{"compound": "4H-carborundum", "space_group": "P63mc", "system": "Pd at the C position (Pd_{C}), 4H polytype, hexagonal (h) C site, neutral, 1e20 defects/cm³, averaged over directions", "method": "HSE06 (partly with r2SCAN force constants) + T-matrix and Boltzmann transport", "remark": "the same calculation in r2SCAN missed its lab check; from a small supercell, whose images affect the defect strongly", "lattice thermal conductivity κL at 300 K in the mass-only approximation for defect scattering [W/m-K]": 173, "LTC at 300 K with the defect modelled solely by changes in interatomic force constants [W/m-K]": 223}
{"compound": "cubic nickel disilicide", "space_group": "Fm-3m", "system": "Cr diffusing by the vacancy mechanism, on Ni's site, paired with a vacancy of Ni", "method": "DFT-r2SCAN", "remark": "not checked against measurements; activation energies built on it missed their lab check", "Em (3D) [eV]": 3.46, "energy of the highest solute–vacancy exchange transition state above the lowest-energy solute–vacancy pair [eV]": 3.46}
{"compound": "gallium mononitride", "system": "complex formed by Fe at the Ga position and a missing N atom (Fe_{Ga}–v_{N}), net spin 5 μB at charge +3 and 4 μB at charge +2, in a metastable form at charge +2", "method": "DFT-r2SCAN", "remark": "one charge would lose its carrier to a band; from an extrapolated curve; such values missed their lab check", "relaxation energy in charge state +3, from the equilibrium geometry of charge state +2 [eV]": 0.69, "SHR in charge state +3, from the geometry of charge state +2": 32}
{"compound": "Ag atom dissolved interstitially in amorphous Zr2Al2O7", "system": "charge +1, mean over cells", "method": "DD-PBE0 on r2SCAN geometries", "remark": "not checked against measurements; a learned potential made the glass", "activation barrier for moving 10 Å from the ground-state site [eV]": 2.31}
{"compound": "indium at the coincidence-lattice interface of molybdenum (110) with the (0001) face of β-phase Si3N4", "system": "one solute atom per 1.05 nm², matched at 15:2 surface cells, rotated by 19.5°, Si3N4 strained by 3.6% and 1.5%", "method": "DFT-r2SCAN", "remark": "this method missed its lab check; an idealized interface, with no sites tried inside the Si3N4; the fracture surfaces are metastable", "Rice-Wang strengthening energy per solute atom (positive = strengthening, negative = embrittling), solute remaining on the Mo surface [eV]": -1.11, "ΔW_sep (solute on the Mo fracture surface) [J/m²]": -0.17}
{"compound": "clean m-HfO2(-111)", "system": "one impact of a neutral 25 eV He atom, incident along the normal, on a line that passes 0.80 Å from O 1.2 Å below the top and 1.59 Å from Hf 1.2 Å below the top, slab at 0 K, depths below the host's highest atom, negative above it", "method": "r2SCAN molecular dynamics", "remark": "the total energy wasn't well conserved; one trajectory, not a mean", "change in potential energy ΔU at t = 319.2 fs [eV]": 9.88}
{"compound": "Y,P-codoped polar orthorhombic Hf0.5Zr0.5O2 (Pca2₁) with 3.12% Y and 3.12% P on the cation sites", "system": "stress-free, one quasi-random Hf15Zr15YPO64 cell, uniform polarization reversal through the tetragonal structure", "method": "r2SCAN+rVV10", "anion switching displacement relative to the cations (mean) [Å]": 0.458, "path-averaged Z* per anion [e]": -1.93}
{"compound": "germanium", "system": "complex formed by In on a lattice site and Si on a lattice site (In_{Ge}–Si_{Ge}), at the measured lattice, charge -1, C3v symmetry, local vibrational mode: the 2nd highest of 2, mainly a stretch of In-Si", "method": "DFT-r2SCAN", "Δω_harm (²⁸Si→³⁰Si at defect Si) [cm⁻¹]": -10.8}
{"compound": "α-cristobalite SiO2(101) surface with 2.4 OSi(CH3)3 and 2.4 OH groups per nm²", "system": "O atom (in COS; bonded to C, and to Si of the surface; accepting an H bond from O) of reacted COS (turned into C2H3OS (with CH3 from the slab, on Si)), coverage 0.61 per nm²", "method": "r2SCAN on r2SCAN+rVV10 geometries", "remark": "one of several forms of this termination; other products may be lower", "net Bader charge of the oxygen atom in the ground state [e]": -1.38, "final-state Bader charge of O, including the core-hole charge [e]": -0.81, "Bader electron gain ΔN of the adsorbate in response to core ionization (overestimates the transferred charge)": 0.33}
{"compound": "cubic hafnium(IV) carbide", "space_group": "Fm-3m", "system": "Li diffusing by the vacancy mechanism, on Hf's site, paired with a vacancy of Hf", "method": "optB86b-vdW on r2SCAN geometries", "remark": "not checked against measurements; activation energies built on it missed their lab check", "Em (3D) [eV]": 4.78, "energy of the highest solute–vacancy exchange transition state above the lowest-energy solute–vacancy pair [eV]": 1.96}
{"compound": "Na segregated at the Σ9 (114)[1-10] symmetric tilt grain boundary in bcc Mo", "system": "substituting for Mo 2.9 Å from the boundary plane, one solute atom per 0.84 nm²", "method": "DFT-r2SCAN", "remark": "this method missed its lab check", "segregation energy ΔE_seg from a bulk Mo substitutional site (negative if bound) [eV]": -0.04}
{"compound": "Zr(NEtMe)4 adsorbed on bare C54-TiSi2(001)", "system": "coverage 0.64 per nm², intact", "method": "r2SCAN+rVV10", "remark": "the thin slab distorts; the surface is metastable, as it has a lower form", "adsorbate charge state from Bader charge analysis (net charge, electron gain negative) [e]": -0.30, "ΔWF on adsorption [eV]": -0.85}
{"compound": "CHCCHC(a) → 2 CHC(a) over Rh(100)", "method": "r2SCAN+rVV10//rev-vdW-DF2", "remark": "the same calculation in rev-vdW-DF2 missed its lab check", "activation barrier relative to the adsorbed reactant [eV]": 0.91}
{"compound": "hydroxyl-terminated α-Al2O3(0001) at a bridging OH coverage of 15.3 nm⁻²", "system": "O atom (bonded to C and Ta; accepting 2 H bonds from O; one of 5 alike) of intact adsorbed Ta(OEt)5, coverage 0.73 per nm²", "method": "PBEsol ΔSCF on r2SCAN+rVV10 geometries", "remark": "not checked against measurements", "core-level O 1s binding-energy shift (relative to O bonded to C and Ta in gaseous Ta(OEt)5) [eV]": -0.96}
{"compound": "elemental silicon", "system": "complex formed by Ga on a lattice site and Te on a lattice site (Ga_{Si}–Te_{Si}), charge 0, spin 1/2, about C3v symmetry, nucleus: Si with 4 Si at 2.36 Å, 4.48 Å from the atom with the most spin, mean of 3 alike, the higher in isotropic coupling's size of 2 such", "method": "PBEsol on HSE06 geometries", "remark": "the cell is far too small for this state; sensitive to the k-mesh; the isotropic part lacks core polarization", "isotropic hyperfine constant a(²⁹Si) [MHz]": -24.8, "b(²⁹Si) (A∥ = a + 2b) [MHz]": 0.05}
{"compound": "aluminium nitride", "system": "complex formed by Y at the Al position and the N self-interstitial (Y_{Al}–N_{i}), charge +1, spin 1, about C1 symmetry, nucleus: Y with 6 N at 2.14 to 2.64 Å, part of the defect, 2.31 Å from the atom with the most spin", "method": "DFT-HSE06", "remark": "the isotropic part lacks core polarization", "isotropic part of the ⁸⁹Y hyperfine tensor [MHz]": 6.76, "⁸⁹Y dipolar hyperfine coupling constant T (A∥ = A_iso + 2T) [MHz]": -2.19}
{"compound": "polar orthorhombic (Pca21) ZrO2 with Y on 12.5% of the cation sites and compensating vacancies on 3.12% of the O sites", "system": "(001) film at -2% biaxial strain, one quasi-random Zr28Y4O62 cell", "method": "DFT-PBEsol", "remark": "not checked against measurements; a more distorted form of the stress-free polar phase is lower", "calculated band gap (counting any defect levels) [eV]": 3.49}
{"compound": "Ru(0001), with a full layer of H in fcc hollows", "system": "C atom (bonded to 2 H and 2 C) of intact adsorbed (3-aminopropyl)triethoxysilane, coverage 0.63 per nm²", "method": "RPBE ΔSCF on r2SCAN+rVV10 geometries", "remark": "its lab check passed, but had no case like this; at best metastable, as a reacted form is lower; the hole is probably overscreened in this small cell", "C 1s binding energy (referenced to the Fermi level, calibrated to one measured line) [eV]": 285.34}
{"compound": "amorphous indium-zinc oxide (2:1 In:Zn)", "system": "O atom (bonded to 4 In; 3.72 Å from the defect) at an O vacancy (charge +2; the missing O was bonded to 3 In; nearest metals In at 2.3 Å, In at 2.7 Å, In at 2.8 Å, Zn at 2.9 Å and Zn at 3.0 Å)", "method": "DFT-r2SCAN", "remark": "such values missed their lab check; a learned potential made the glass; includes a lasting rearrangement of the glass", "¹⁷O QCC (C_Q) [MHz]": 2.37, "asymmetry parameter of the nuclear quadrupole interaction": 0.73}
{"compound": "monoclinic indium gallium zinc oxide", "space_group": "P2/m", "system": "complex formed by a Ga-on-Zn antisite defect and a Zn-on-Ga antisite defect (Ga_{Zn}–Zn_{Ga}), with its cations ordered, net spin 1 μB at charge +1 and 0 μB at charge 0, in a metastable form at charge +1", "method": "HISS", "configuration coordinate displacement ΔQ for the +1/0 transition [amu^½ Å]": 3.39, "maximum atomic displacement between charge states +1 and 0 [Å]": 0.19}
{"compound": "amorphous 2:3:1 indium-gallium-zinc oxide", "system": "O atom (bonded to 1 In and 2 Ga; 2.63 Å from the defect) at an O vacancy (charge +2; the missing O was bonded to 2 In and 1 Ga; nearest metals In at 1.7 Å, Ga at 2.1 Å, In at 2.5 Å, Ga at 2.8 Å and Zn at 3.0 Å)", "method": "LAK on r2SCAN geometries", "remark": "such values missed their lab check; a learned potential made the glass; includes a lasting rearrangement of the glass", "¹⁷O QCC (C_Q) [MHz]": 5.19}
{"compound": "Pd atom dissolved interstitially in amorphous Ta75Si25", "system": "relaxed from the largest voids, mean over sites", "method": "DFT-r2SCAN", "remark": "a learned potential made the glass", "Bader partial charge of palladium at the transition state of the lowest-activation-energy hop [e]": -1.25, "Bader atomic volume of Pd at the saddle point of the lowest-barrier jump [Å³]": 18.7, "on-site magnetic moment of palladium at the saddle point of the lowest-activation-energy hop [μB]": 0, "shortest interatomic distance to Pd at the saddle point of the minimum-barrier jump [Å]": 2.40}
{"compound": "Ir(111) (clean)", "system": "band of the rock of CH3 bonded to Pt (6 modes per cell) at the reacting site after the step Pt(MeCp)Me3 → C9H15Pt* + H* (Pt(MeCp)Me3 dissociates at a C-H bond of the ring's methyl), 1.0 nm² cell", "method": "r2SCAN+rVV10", "remark": "such values missed their lab check in r2SCAN+rVV10; the product may have lower forms", "intensity-weighted band centre (harmonic) [cm⁻¹]": 868, "harmonic vibrational frequency upon H-to-D isotopic substitution [cm⁻¹]": 651}
{"compound": "amorphous 2:1:3 indium-gallium-zinc oxide", "system": "O atom (bonded to 1 In, 1 Ga and 2 Zn; 2.64 Å from the defect) at an O vacancy with two H 3.6 and 3.9 Å away (charge +2; as one H on metal and a hydroxyl; the missing O was bonded to 1 In and 3 Zn; the metals nearest to the vacant site are Zn at 1.7 Å, Zn at 2.2 Å, Zn at 2.2 Å, In at 2.5 Å and Zn at 3.0 Å)", "method": "HSE06 on r2SCAN geometries", "remark": "such values missed their lab check; a learned potential made the glass", "¹⁷O QCC (C_Q) [MHz]": 3.41}